DFT results

According to r²SCAN+rVV10, the reaction GaH(g) → GaH* (adsorption of a growth species) on H-covered AlN(000-1) (H on three top atoms in four, 1.00 nm² cell) has a shortest bond from the adsorbed Ga to the surface's N of 2.11 Å.